First-principles data

| Crystal | Symmetry | Method | Result |
|---|---|---|---|
| triclinic CuTi3Sn2(PO4)6 | P1 | r²SCAN+U | computed smallest valence-to-conduction band separation at the same k-point 2.24 eV; computed band-gap energy (incl. SOC) 2.22 eV |
| TlGeVBr6 | P312 | hybrid DFT (HSE06) | computed smallest valence-to-conduction band separation at the same k-point 1.58 eV; computed band-gap energy (incl. SOC) 1.48 eV |
| orthorhombic Fr2Pt3S4 | Fmmm | hybrid DFT (HSE06) | computed smallest valence-to-conduction band separation at the same k-point 2.76 eV; computed band-gap energy (incl. SOC) 2.59 eV; computed smallest direct gap including spin–orbit coupling (SOC) 2.73 eV |
| orthorhombic NaAgUSe3 | Cmcm | hybrid DFT (HSE06) | computed smallest valence-to-conduction band separation at the same k-point 2.19 eV |
| Cs2TlZn2F7 | I4/mmm | hybrid DFT (HSE06) | computed smallest valence-to-conduction band separation at the same k-point 5.92 eV; computed band-gap energy (incl. SOC) 5.48 eV; computed smallest direct gap including spin–orbit coupling (SOC) 5.69 eV |
| tetragonal Ba2Ca2BiSbO | I4mm | r²SCAN+rVV10 | computed smallest valence-to-conduction band separation at the same k-point 0.65 eV; computed band-gap energy (incl. SOC) 0.21 eV |
| triclinic C14H19IN2 | P-1 | hybrid DFT (HSE06) | computed smallest valence-to-conduction band separation at the same k-point 4.62 eV; computed band-gap energy (incl. SOC) 4.38 eV; computed smallest direct gap including spin–orbit coupling (SOC) 4.38 eV |
| CuIn2F8 | C2/m | hybrid DFT (HSE06) | computed smallest valence-to-conduction band separation at the same k-point 4.73 eV |